Calculated properties

We ran r2SCAN+rVV10 and r2SCAN on ZnK2Br4 [No. 4] and found that its ν of the strongest IR band is 221 cm^-1, its band strength A of the most intense IR absorption is 87.7 km/mol, its total infrared absorption intensity is 525 km/mol and its maximum polar-mode LO frequency ωLO is 240 cm^-1. We ran r2SCAN+rVV10 on MnBaSbF [No. 129] (at 300 K) and found that its a-axis lattice thermal conductivity of a single 100 nm grain is 4.2 W/m·K, its b-axis lattice thermal conductivity of a single 100 nm grain is 4.2 W/m·K and its κL ∥ c (within one 100 nm grain) is 3.1 W/m·K. When CrFeTeO6 [No. 102] is calculated with r2SCAN+U, the minimum tellurium–oxygen bond distance d_min is 1.92 Å, the minimum chromium–oxygen bond distance d_min is 1.98 Å and the minimum iron–oxygen bond distance d_min is 1.99 Å. We ran r2SCAN+U on CoMgSiO4 [No. 62] and found that its highest phonon frequency ω_max is 1051 cm^-1, its maximum longitudinal phonon frequency at the Gamma point is 1051 cm^-1, its mean phonon frequency is 444 cm^-1, its TD derived from the average phonon frequency is 852 K, its largest frequency gap in the phonon band structure is 181 cm^-1 and its zero-point energy (ZPE) is 82.6 meV/atom. When Zn2Na2Si2O7 [No. 40] is calculated with r²SCAN, the Na RMS displacement per axis at 298 K is 0.123 Å, the Zn RMS displacement per axis at 298 K is 0.088 Å, the Si RMS displacement per axis at 298 K is 0.073 Å and the O RMS displacement per axis at 298 K is 0.094 Å. We ran HSE06 + spin-orbit coupling on CB electrons in Zn4KP3 [No. 166] and found that its Seebeck coefficient (1e+18 cm⁻³ doping, 900 K) is -675 μV/K, its Seebeck coefficient (1e+19 cm⁻³ doping, 900 K) is -487 μV/K, its Seebeck coefficient (1e+20 cm⁻³ doping, 900 K) is -289 μV/K and its Seebeck coefficient (1e+21 cm⁻³ doping, 900 K) is -96 μV/K. We ran r²SCAN on Ti2Ho2O7 [No. 227] and found that its maximum polar-mode LO frequency ωLO is 728 cm^-1. We ran r²SCAN on Gd2SCl4 [C2/c] (at 300 K) and found that its κ_lat is 1.1 W/m·K, its kL (no isotope scattering) is 1.1 W/m·K, its phonon thermal conductivity for a grain size of 100 nm is 0.89 W/m·K, its phonon thermal diffusivity Dph is 0.66 mm²/s, its constant-volume heat capacity is 1.64 MJ/(m³ K) and its heat-capacity-weighted anharmonic linewidth (% of frequency) is 3.9. We ran r2SCAN+U and HSE06 on CrGeMoO6 [No. 102] (remark: signs depend on the cell's orientation) and found that its piezoelectric strain constant d15 is 2.6 pC/N, its piezoelectric strain constant d31 is 0.7 pC/N and its piezoelectric strain constant d33 is -1.2 pC/N. We ran r²SCAN on Ga2Bi2BaO7 [No. 5] (at 600 K) and found that its phonon frequency below which 50% of the heat is carried for a grain size of 100 nm is 35 cm^-1 and its phonon frequency below which 90% of the heat is carried for a grain size of 100 nm is 222 cm^-1. We ran r²SCAN on Mg2AlO5B [No. 55] (at 600 K) and found that its phonon frequency below which 50% of the heat is carried for a grain size of 100 nm is 174 cm^-1 and its phonon frequency below which 90% of the heat is carried for a grain size of 100 nm is 394 cm^-1. When Ni5Ca6O15 [No. 4] is calculated with r2SCAN+U and HSE06, the effective e33 along the optimum direction is 0.26 C/m², the max. longitudinal piezo coefficient d is 1.8 pC/N, the maximum shear piezoelectric coefficient d is 2.8 pC/N, the magnitude of the hydrostatic piezoelectric coefficient dh is 0.4 pC/N, the maximum longitudinal piezoelectric voltage coefficient g33* is 17.7 mV m/N and the highest thickness coupling coefficient k_t² is 0.3 %.